At the RPBE level, a C dopant on a Si site in TiSi2 (space group No. 63) (Si 4c site with nearest-neighbor Si at 2.38 Å) (remark: not checked against measurements) shows a formation energy relative to that of C's most stable site (extreme Si-rich limit, where a native defect costs no energy) of 0.77 eV.